Computed values

Compound	Symmetry	System	Theory	Remark	Result
Al2SiO5/GaN(0001)	-	N atom (bonded to 1 Si at 1.79 Å and 3 Ga at 1.98 to 2.03 Å; bonded to the added Si; 1.5 Å into the GaN from the interface at the Ga face (0001) of GaN) at a Ga dangling bond (backed by three N) with Si in place of the Ga (charge +1; spin moment 1 μB; 1.0 Å into the GaN from the interface at the Ga face (0001) of GaN) in a stack	PBEsol ΔSCF on HSE06 geometries	atoms' shifts narrowly missed their lab check; one small model of the interface; the mean of any spin-split line	N 1s BE shift vs. the same atom without the defect 1.04 eV
bare monoclinic HfO2(-111)	-	Br atom (in Br3Si; bonded to Si) of reacted SiBr4 (split into Br3Si (on Hf and O) and Br (on Hf)), coverage 0.76 per nm²	HSE06 ΔSCF on r²SCAN+rVV10 geometries	its lab check passed, but had no case like this; other products may be lower	Br 3d5/2 BE (vs. E_vac of the adsorbate-free surface, one-point calibration to experiment) 75.95 eV
GaAs	F-43m	Ga vacancy in the core of a perfect screw dislocation, Burgers vector 1/2⟨110⟩, line along ⟨110⟩, core structure: glide set, reconstructed with a double period, one defect per 16.0 Å of line	HSE06 on r²SCAN geometries	the same calculation in r2SCAN missed its lab check in Si; may include the metastable core's own relaxation	segregation energy to the dislocation with EF at VBM + 0.17 eV, sign chosen so that positive means attraction 2.00 eV; segregation energy to the dislocation with EF at VBM + 1.16 eV, sign chosen so that positive means attraction 1.05 eV
Cl on O's site in amorphous In-Ga oxide (In:Ga = 1:1)	-	at an O site originally bonded to Ga at 1.83 Å, In at 2.09 Å, In at 2.10 Å	r2SCAN	a learned potential made the glass; not checked against measurements; one site in one model; includes a lasting rearrangement of the glass	reaction energy for filling the oxygen vacancy with ½Cl2 (charge state 0 → +1, Fermi level at the CBM, negative if favorable) -2.90 eV; reaction energy for filling the oxygen vacancy with ½Cl2 (charge state +2 → +1, Fermi level at the CBM, negative if favorable) -1.87 eV
gaseous TaCl3(OiPr)2	-	name: trichlorodiisopropoxotantalum	PBE0-D3(BJ)//ωB97X-D3(BJ)	not checked against measurements	vertical ionization potential 9.94 eV; adiabatic ionization energy (AIE) 8.97 eV; EA (vertical) 1.04 eV; adiabatic electron affinity (EA_a) 1.44 eV; anion VDE 1.89 eV
amorphous Ga-Zn oxide (Ga:Zn = 1:5)	-	Zn atom (bonded to 4 O at 1.95 to 2.08 Å), defect-free, quenched sample 6	LAK on r²SCAN geometries	such values missed their lab check; a learned potential made the glass	electric quadrupole interaction constant C_Q(⁶⁷Zn) -11.2 MHz
adsorbed MoO2Br2 on Si-terminated Mo3Si(110) carrying 14.8 pre-adsorbed H per nm²	-	lateral cell area: 1.35 nm²	optB88-vdW//rev-vdW-DF2	the same calculation in rev-vdW-DF2 missed its lab check on clean surfaces; the layer rearranges into a higher form than its reference, and a lower one may exist; it may split as it lands	adsorption energy difference from the bare surface (positive if weaker) 0.47 eV
gaseous CdMe	-	name: methylcadmium	binary-encounter-Bethe (BEB) theory on Hartree-Fock orbitals with an ωB97M-V threshold	this method missed its lab check	peak electron-impact total ionization cross section (TICS) 7.88 Å²
Rh(acac)(cod) adsorbed on Rh(111) precovered with 5.7 CO per nm²	-	1.57 nm² cell, acac: acetylacetonate, cod: 1,5-cyclooctadiene	rev-vdW-DF2	this method missed its lab check on clean surfaces	adsorption energy ΔE_ads (exothermic negative) -2.85 eV; adsorption energy difference from the bare surface (positive if weaker) -0.17 eV
WO3 in the amorphous state	-	reaction W-O + H2O → W-OH + H-O of one molecule with one W-O bond, attack on W bonded to 6 O, cleaving one typical 1.83 Å bond to O that bridges 2 W at 112°	transition-state theory on r²SCAN+rVV10	not checked against measurements; a learned potential made the glass; other bonds change too; its cells are open ones, with large voids; includes the molecule's move from another atom, where it may react more easily; the attacked bond doesn't fully break; no tunnelling or back reaction	base-10 logarithm of the ZPE-inclusive rate prefactor in s⁻¹ at 25 °C 14.6; base-10 logarithm of the ZPE-inclusive rate prefactor in s⁻¹ at 400 °C 13.9; base-10 logarithm of the ZPE-inclusive rate prefactor in s⁻¹ at 900 °C 13.7
beta-Ga2O3	-	Hf_Ga–Zn_Ga, lowest-energy configuration for each charge state	DD-r²SCAN	its two charges lie on unlike sites or axes; not checked against measurements	transition level ε(+1/0) measured from the VBM 1.28 eV; ∂(ε(+1/0) − E_VBM)/∂P -1 meV/GPa; ∂(E_CBM − ε(+1/0))/∂P 46 meV/GPa
ZrN	Fm-3m	Ar at a vacancy trap on the N sublattice, argon with 6 Zr and 12 N in its coordination shell	r2SCAN	not checked against measurements; the small cell strains the interstitial, raising its energy	interstitial Ar–vacancy binding energy without zero-point correction (positive = attractive) 4.34 eV; ZPE-corrected binding energy of interstitial argon to the vacancy (positive for attraction) 4.36 eV